1. CuMgNiCoSe4 [I-4]: r2SCAN+rVV10 net spin moment 0.0 μB per atom
2. cubic BiCs3Te3 [P2_13]: r2SCAN+rVV10 net spin moment 0.0 μB per atom
3. monoclinic CoF3O2Sn2 [Pc]: r2SCAN+U+rVV10 net spin moment 0.0 μB per atom
4. orthorhombic As6Ba3Cu2MgMn6Te2 [Imm2]: r²SCAN net spin moment 0.0 μB per atom
5. BPN2 [Pmn21]: r²SCAN net spin moment 0.0 μB per atom
6. monoclinic Cd5FeMg2O16Sn4 [P2]: r2SCAN+U net spin moment 0.0 μB per atom
7. monoclinic AuCu2Se2 [P2_1/c]: r2SCAN+rVV10 net spin moment 0.0 μB per atom
8. B8 manganous oxide: HSE net spin moment 0.0 μB per atom
9. triclinic BiF7Ru [P1]: r2SCAN+rVV10 net spin moment 0.0 μB per atom
10. orthorhombic CoS6Sc2Sr [Pnma]: r²SCAN net spin moment 0.1 μB per atom
11. NbN [P-62m]: GGA-PBEsol net spin moment 0.0 μB per atom
12. orthorhombic Fe2GaGe3Y2 [Amm2]: r²SCAN net spin moment 0.7 μB per atom
13. Ti4CrGa3 [I4/mcm]: r²SCAN net spin moment 0.4 μB per atom
14. Cu4MoO5 [P42nm]: r²SCAN net spin moment 0.0 μB per atom
15. orthorhombic B5O20Ta3TiW [Imm2]: HSE net spin moment 0.0 μB per atom
16. monoclinic selenium monoxide (SeO) [C2]: r2SCAN+rVV10 net spin moment 0.0 μB per atom
17. Rb7K2Pt2C4I5 [C2/m]: r2SCAN+rVV10 net spin moment 0.0 μB per atom
18. monoclinic Cu3K2O4 [C2/m]: r2SCAN+U net spin moment 0.0 μB per atom
19. trigonal CdSb4Te4 [P-3m1]: r2SCAN+rVV10 net spin moment 0.0 μB per atom
20. orthorhombic Na2O7Se2 [Pnma]: HSE net spin moment 0.0 μB per atom
21. triclinic BiO6Y3 [P1]: r2SCAN+rVV10 net spin moment 0.0 μB per atom
22. tetragonal GaN6Ta3 [I4_1/amd]: r²SCAN net spin moment 0.0 μB per atom
23. orthorhombic Br4KTl [Pnma]: r2SCAN+rVV10 net spin moment 0.0 μB per atom
24. orthorhombic CaNb2O4 [Pbcm]: r²SCAN net spin moment 0.0 μB per atom
25. cubic technetium mononitride (TcN) [Pm-3m]: r²SCAN net spin moment 0.0 μB per atom
26. monoclinic Bi2Na5O10Y3 [C2/m]: r2SCAN+rVV10 net spin moment 0.0 μB per atom
27. NbTcP2 [P-6m2]: r²SCAN net spin moment 0.0 μB per atom
28. orthorhombic Al4N5Y [Cmmm]: r²SCAN net spin moment 0.0 μB per atom
29. cubic CoPV6 [Pm-3]: r²SCAN net spin moment 0.0 μB per atom
30. trigonal B2PS [P-3m1]: r2SCAN+rVV10 net spin moment 0.0 μB per atom
31. Y2CoVN4 [P21/c]: r²SCAN net spin moment 0.3 μB per atom
32. triclinic CrFeLaMnN4 [P1]: r²SCAN net spin moment 0.0 μB per atom